{"compound": "baddeleyite-type hafnium(IV) oxide", "system": "substitutional tungsten impurity at the hafnium site paired with an oxygen vacancy defect (W_Hf–v_O), charge 0, spin 1, on the O site with 4 Hf at a mean 2.20 Å, about C1 symmetry, nucleus: Hf with 6 O at 2.06 to 2.19 Å, 3.32 Å from the atom with the most spin", "method": "DD-PBE0 on HSE06 geometries", "site spin magnetisation (Voronoi-cell integration) [electrons]": -0.005}
{"compound": "reaction Al(CH3CH(CH2)CH3)3Cl* + ZrCp2Cl* → Zr(CH3CH(CH2)CH3)Cp2Cl* + Al(CH3CH(CH2)CH3)2Cl* on Al-terminated D023-ZrAl3(110)", "method": "rev-vdW-DF2", "remark": "this method puts whole depositions too far uphill", "reaction energy with each species adsorbed separately [eV]": 0.20}
{"compound": "A-lanthanum sesquioxide", "system": "substitutional cobalt impurity at the lanthanum site (Co_La), charge -2, spin 1, about C1 symmetry, nucleus: La with 7 O at 2.36 to 2.80 Å, 4.02 Å from the atom with the most spin, mean of 2 alike", "method": "HSE", "site spin magnetisation (Voronoi-cell integration) [electrons]": 0.002, "d-orbital spin population in the atom's PAW sphere [electrons]": 0.001}
{"compound": "diffusion of the pair of substitutional Ru and a vacancy on Al sites along the Σ5 (310)[001] symmetric tilt grain boundary in L12 Al3Sc", "method": "r²SCAN", "remark": "not checked against measurements", "migration energy along [001] [eV]": 2.55, "migration energy along [1-30] [eV]": 3.81, "lowest-direction migration energy relative to bulk [eV]": 0.52, "migration barrier in the easiest direction minus the bulk's, plus the segregation energy [eV]": -2.16}
{"compound": "a-In-Hf-Zn-O (In:Hf:Zn = 3:1:2) containing an H_i defect", "system": "mean over O sites bonded to 1 In + 1 Hf + 2 Zn", "method": "r²SCAN", "remark": "a learned potential made the glass; not checked against measurements", "energy relative to the mean O site, charge state +1 [eV]": 0.07}
{"compound": "hydroxylated wurtzite ZnO(0001), with 5.6 bridging OH per nm²", "system": "surface O atom (bonded to Zn, and to B of the adsorbate; accepting an H bond from O; 0.5 Å above the adsorbate-free surface's top heavy atom) beside intact adsorbed BCl3, coverage 0.92 per nm²", "method": "PBEsol ΔSCF on r²SCAN+rVV10 geometries", "remark": "its lab check passed, but had no case like this; the slab has an unscreened polarization field; the slab's own field lowers the top's lines by roughly 0.2 eV against the substrate's; at best metastable, as a reacted form is lower; a bond of the surface opens", "O 1s binding energy (referenced to the vacuum level of the adsorbate-free surface, calibrated to one measured line) [eV]": 533.79, "ΔBE(O 1s) vs. the substrate peak [eV]": 0.26}
{"compound": "protolysis reaction VCl4(g) + (CH3)3CNH2(g) → V((CH3)3CNH)Cl3(g) + HCl(g)", "method": "ωB97X-D3(BJ)", "entropy of activation at 298 K and 1 bar (doublet pathway, from separated reactants) [J/(mol K)]": -167.6, "zero-point energy of the doublet transition state relative to the separated reactants [kJ/mol]": -11.0}
{"compound": "amorphous In-Ga-Zn oxide (In:Ga:Zn = 4:1:1)", "system": "In atom (bonded to 6 O at 2.10 to 2.20 Å), defect-free, quenched sample 5", "method": "HSE06 on r²SCAN geometries", "remark": "such values missed their lab check, which had only other elements; a learned potential made the glass", "¹¹⁵In quadrupolar coupling constant C_Q [MHz]": 121}
{"compound": "HCOOH adsorbed on fluorinated monoclinic ZrO2(-111), with 18.0 F per nm²", "system": "coverage 0.75 per nm², intact", "method": "rev-vdW-DF2//r²SCAN+rVV10", "remark": "not checked against measurements; the surface is metastable, as it has a lower form; a bond of the surface opens", "adsorption energy (negative if bound) [eV]": -1.03}
{"compound": "reaction ScI3* + SiH3* → ScI2* + SiH3I* on Sc/Si-terminated ScSi(010) (axes c < a < b)", "method": "harmonic transition-state theory on RPBE//rev-vdW-DF2", "remark": "the barrier may be too low, as DFT didn't follow the whole path; the path's real top is probably higher; only an estimate, as no saddle converged", "log₁₀(k_1/s⁻¹), forward step, per site with θ = 1 for each adsorbed reactant, T = 200 °C": -4.3, "log₁₀(k_1/s⁻¹), forward step, per site with θ = 1 for each adsorbed reactant, T = 300 °C": -1.2, "log₁₀(k_1/s⁻¹), forward step, per site with θ = 1 for each adsorbed reactant, T = 400 °C": 1.0}
{"compound": "B_Si near the interface of HfO2/SiO2 on Si0.75Ge0.25(001) strained to Si", "system": "0.0 Å into the Si0.75Ge0.25 from interface 1, the upper (001) face of Si0.75Ge0.25 against SiO2", "method": "HSE", "remark": "one site in one model; one charge is only metastable; includes a wider rearrangement of the stack; this method missed its lab check", "ε(+1/0) − E_VBM, Si0.75Ge0.25 [eV]": -1.01}
{"compound": "hydroxylated anatase TiO2(001) with 4.7 terminal OH/nm²", "system": "reaction O-H* + (O)2Ti(NMe2)2* → (O)3Ti(NMe2)* + HNMe2 (later ligand exchange; following O-H* + Ti(NMe2)4 → O-Ti(NMe2)3* + HNMe2 and then O-H* + O-Ti(NMe2)3* → (O)2Ti(NMe2)2* + HNMe2; the grafted Ti is bonded to two O of the surface), 1.28 nm² cell", "method": "r²SCAN+rVV10", "remark": "this method missed its lab check on barriers; a lower path may exist; the proton has already passed before the step; the starting fragment isn't quite the equation's", "activation barrier relative to an intermediate [eV]": 0.63}
{"compound": "a-As2Se3", "system": "reaction As-As + HCl → As-Cl + H-As of one molecule with one As-As bond, at one 2.48 Å bond picked as typical, with the attacked As bonded to 2 Se and 1 As, and the leaving As to 2 Se and 1 As at angles of 97° and 102° to the bond, in the product", "method": "r²SCAN+rVV10", "remark": "a learned potential made the glass; the attacked bond doesn't fully break", "As(attacked)–As(leaving) distance [Å]": 2.52, "As···Cl separation of the attacked centre and the guest molecule's Cl [Å]": 2.38, "distance between the Cl of the molecule and the transferred H [Å]": 4.24, "interatomic distance between the departing As and the migrating H [Å]": 1.52}
{"compound": "gas-phase intermediate on the protolysis route from IrF6 + PH3 to Ir(PH2)F5 + HF", "system": "quartet, whose only reacting bonds are the old Ir-F and the new H-F", "method": "r²SCAN-D4//ωB97X-D3(BJ)", "remark": "not checked against measurements; strong spin-orbit coupling is left out", "enthalpy minus the summed enthalpies of the isolated reactants, all at 298 K [kJ/mol]": 15.5}
{"compound": "elemental tantalum (Ta)", "space_group": "Im-3m, no. 229", "system": "substitutional calcium dopant (Ca_Ta)", "method": "r²SCAN", "net Bader charge of calcium [e]": 1.11, "magnetic moment on the Ca atom [μB]": 0, "relaxation volume [Å³]": 8.9, "minimum Ca-Ta distance [Å]": 2.99}
{"compound": "bare W(110)", "system": "ordered monolayer of the phosphonic acid C6H7O3P (R-PO(OH)2 → RPO3H* + ½ H2, R = phenyl), 4.04 molecules per nm², 2 per cell", "method": "BEEF-vdW on rev-vdW-DF2 geometries", "remark": "this kind of calculation missed its lab check; such changes were mostly too negative; a ring has leant over, and binds through its carbons; a proton has passed between the heads, so the equation gives their average form", "WF shift vs. uncoated substrate [eV]": -0.43}
{"compound": "(0001) surface of β-Si3N4 bearing 6.0 F and 6.0 NH per nm²", "system": "recoil ejection of H from the surface, kick 50° from the outward normal at a random open azimuth to the H atom, which has 1 H-N bond to the surface and lies 0.45 Å below the highest atom, 1.50 nm² cell at 0 K", "method": "r²SCAN molecular dynamics", "remark": "not checked against measurements", "estimated outward kinetic energy E_k retained by the hydrogen atom after ejection by a recoil of 7.674 eV [eV]": 0.55, "estimated outward kinetic energy E_k retained by the hydrogen atom after ejection by a recoil of 7.914 eV [eV]": 1.60, "estimated outward kinetic energy E_k retained by the hydrogen atom after ejection by a recoil of 8.415 eV [eV]": 1.59, "estimated outward kinetic energy E_k retained by the hydrogen atom after ejection by a recoil of 9.515 eV [eV]": 1.15, "estimated outward kinetic energy E_k retained by the hydrogen atom after ejection by a recoil of 11.41 eV [eV]": 1.36}
{"compound": "α-quartz germanium(IV) oxide", "space_group": "P3121, no. 152", "system": "diffusion of interstitial cobalt, path: the lowest for long-range travel along one line, charge +2", "method": "r²SCAN", "remark": "a rival form or path lies close; the supercell may bias an open shell's anisotropy; not checked against measurements", "migration energy E_m at ΔV/V_0 = -1.5% (hydrostatic) [eV]": 0.210, "migration energy E_m at ΔV/V_0 = +1.5% (hydrostatic) [eV]": 0.227, "migration energy at -2% biaxial strain in the (001) plane [eV]": 0.235, "migration energy at +2% biaxial strain in the (001) plane [eV]": 0.199, "E_m under [100] uniaxial stress at -1% strain (most favourable orientation) [eV]": 0.190, "E_m under [100] uniaxial stress at +1% strain (most favourable orientation) [eV]": 0.209}
{"compound": "gaseous BaS", "system": "name: barium monosulfide", "method": "binary-encounter-Bethe (BEB) theory on G0W0 levels//ωB97X-D3(BJ)", "remark": "not checked against measurements; too low, as an outer core shell is left out", "electron collisional ionisation rate coefficient in a Maxwellian plasma with kT_e = 2 eV [m³/s]": 8.9e-15, "electron collisional ionisation rate coefficient in a Maxwellian plasma with kT_e = 3 eV [m³/s]": 3.1e-14, "electron collisional ionisation rate coefficient in a Maxwellian plasma with kT_e = 5 eV [m³/s]": 9.4e-14, "electron collisional ionisation rate coefficient in a Maxwellian plasma with kT_e = 10 eV [m³/s]": 2.4e-13}
{"compound": "reaction Ru(EtCp)2* + O* → Ru(EtCp)* + cyclo[C(CH2CH3)(O)CHCHCHCH]* on Ru(0001) precovered with 7.5 O per nm²", "system": "1.59 nm² cell", "method": "optB88-vdW//rev-vdW-DF2", "remark": "the same calculation in rev-vdW-DF2 missed its lab check on clean surfaces' barriers; the path may rise further; only an estimate, as no saddle converged", "E_TS − E_IS, with the reactants adsorbed separately as the initial state [eV]": 1.44}
{"compound": "W substituting for one Ni atom at a depth of 1.4 Å in Al-terminated NiAl(100)", "method": "BEEF-vdW on rescaled rev-vdW-DF2 geometries", "remark": "the same calculation in rev-vdW-DF2 missed its lab check on pure metals", "solute segregation energy (zero at the corresponding site 4.3 Å deep, negative where this site is more stable) [eV]": -0.78}
{"compound": "Ru2Al3", "space_group": "I4/mmm", "system": "He migration by the interstitial mechanism, at the highest saddle for diffusion in three dimensions, He next to 2 Ru and 2 Al", "method": "r²SCAN", "lower vibrational energy ħω of He perpendicular to the migration path (host atoms fixed) [meV]": 50, "energy ħω of the higher of the two He modes transverse to the diffusion path (frozen lattice) [meV]": 113}
{"compound": "low-density a-InGaZnO4 model with ρ = 4.75 g·cm⁻³", "system": "O atom (neighbours Ga at 1.80 Å (which has 4 O), Ga at 1.84 Å (4 O), Zn at 2.03 Å (4 O)), defect-free, quenched sample 6, 1 eV broadening, energy scale calibrated to ZnO's measured peak", "method": "r²SCAN with a full core hole", "remark": "such values missed their lab check; a learned potential made the glass", "O K-edge absorption onset at a cross section of 0.25 Mb [eV]": 532.19, "centre of gravity of the oxygen K-edge X-ray absorption spectrum over 528–548 eV [eV]": 538.66, "E_peak of the O K-edge absorption (single peak) [eV]": 536.5}
{"compound": "CH3CH* → CH2CH* + H* on the Si/Ti-terminated C54-TiSi2(131) surface (lattice parameters a < b < c)", "method": "RPBE//rev-vdW-DF2", "remark": "not checked against measurements", "reaction energy with each species adsorbed separately [eV]": 0.31}
{"compound": "Q³ α-cristobalite SiO2(101) surface (4.9 SiOH nm⁻²)", "system": "band of the Si-O stretch of OH bonded to Si (mixed with the motion of the slab's own bonds; bend of OH bonded to Si; the lower in wavenumber of 2 such; one mode per cell) at the reacting site before the step Zn-O-H* + Hf(NMe2)4 → Zn-O-Hf(NMe2)3* + HNMe2 (earlier: ZnMe2 binds at O-H and loses Me as CH4, then H2O replaces the grafted group's Me with OH, releasing CH4), 1.6 nm² cell", "method": "r²SCAN+rVV10", "remark": "such values missed their lab check in r2SCAN+rVV10", "harmonic normal-mode frequency [cm^-1]": 909, "harmonic wavenumber ν̃ of the deuterated analogue (D instead of H) [cm^-1]": 924}
{"compound": "vanadium(III) nitride (VN)", "space_group": "P-6m2, no. 187", "system": "vacancy-mediated migration of lithium, on V's site, paired with a vacancy of V, rich limits set by the pure elements or spontaneous vacancies, ignoring other compounds", "method": "RPBE on r²SCAN geometries", "remark": "the same calculation in r2SCAN missed its lab check; a structure wasn't relaxed in its final electronic state; diffusion in real samples may be far faster", "Q with thermal equilibrium vacancies (V-rich limit) [eV]": 5.68, "Q with thermal equilibrium vacancies (N-rich limit) [eV]": 3.74}
{"compound": "Al8SbAs7", "space_group": "F-43m", "system": "Sn on Sb's site, an ordered alloy", "method": "HSE", "Sn–Al nearest-neighbour bond length for charge +1 [Å]": 2.59, "off-center displacement of Sn (charge state +1) [Å]": 0.09, "Sn–Al nearest-neighbour bond length for charge 0 [Å]": 2.57, "off-center displacement of Sn (charge state 0) [Å]": 0.09, "Sn–Al nearest-neighbour bond length for charge -1 [Å]": 2.54, "off-center displacement of Sn (charge state -1) [Å]": 0.01}
{"compound": "reaction Rh(C2H4)2(acac)* → Rh(C2H4)(acac)* + C2H4* on Rh(211) precovered with 11.2 H per nm²", "system": "1.78 nm² cell, acac: acetylacetonate", "method": "RPBE//rev-vdW-DF2", "remark": "DFT didn't follow the whole path", "E_a,app (from the gas-phase reactant) [eV]": 0.94}
{"compound": "4H-carborundum", "system": "substitutional vanadium impurity at the silicon site paired with interstitial fluorine, 4H polytype, charge +2, on the Si site with 4 C at 1.88 to 1.89 Å, atom: F with 1 C at 1.46 Å and 1 V at 1.88 Å, part of the defect", "method": "PBEsol ΔSCF on r²SCAN geometries", "remark": "such values missed their lab check, which had only other elements", "ΔE_B(F 1s) relative to F_C (q = +1) [eV]": -0.08}
{"compound": "gaseous CF2BrI", "system": "name: bromodifluoroiodomethane", "method": "G0W0@ωB97X-D3(BJ)//ωB97X-D3(BJ)", "binding energy of occupied level 7, counted from the highest, with levels of like energy grouped [eV]": 16.6, "binding energy of occupied level 8, counted from the highest, with levels of like energy grouped [eV]": 18.6, "binding energy of occupied level 9, counted from the highest, with levels of like energy grouped [eV]": 20.0}
{"compound": "amorphous In-Ga-Zn-O (In:Ga:Zn = 3:2:1)", "system": "hydroxyl's O at interstitial H (charge +1)", "method": "LAK on r²SCAN geometries", "remark": "such values missed their lab check; a learned potential made the glass; some sites include a lasting rearrangement of the glass", "unsigned ¹⁷O QCC (C_Q), avg. of the 8 O(2 In, 1 Ga) sites [MHz]": 5.47, "unsigned ¹⁷O QCC (C_Q), avg. of the 4 O(2 In, 1 Zn) sites [MHz]": 5.42, "unsigned ¹⁷O QCC (C_Q), avg. of the 5 O(1 In, 1 Ga) sites [MHz]": 5.65}
{"compound": "initially bare Ge(100), with buckled dimers (p(2×2)), then modified (added HF: 3.1 per nm²)", "system": "recoil ejection of F from the surface, kick along the outward normal to the F atom, which has 1 F-Ge bond to the surface and is outermost, 1.28 nm² cell at 0 K, one trajectory after a recoil of 5.242 eV", "method": "r²SCAN molecular dynamics", "net upward shift of the fluorine atom 7.74 fs into the trajectory [Å]": 0.53, "net upward shift of the fluorine atom 16.64 fs into the trajectory [Å]": 1.04, "net upward shift of the fluorine atom 27.14 fs into the trajectory [Å]": 1.51, "net upward shift of the fluorine atom 40.64 fs into the trajectory [Å]": 2.01, "net upward shift of the fluorine atom 57.14 fs into the trajectory [Å]": 2.52}